Computed values

Crystal, System, Functional, Remark, Equilibrium defect charge state across the full band gap of In0.5Ga0.5As [e]
"an As dangling bond (backed by one Al, one Ga and one In) with added H near the interface of Al2O3 on As-terminated In0.5Ga0.5As(001)", "0.8 Å into the In0.5Ga0.5As from interface 2, the lower As-terminated (001) face of In0.5Ga0.5As against Al2O3", HSE, one site in one model; shallow levels aren't counted; a lower structure may be missing, 0.00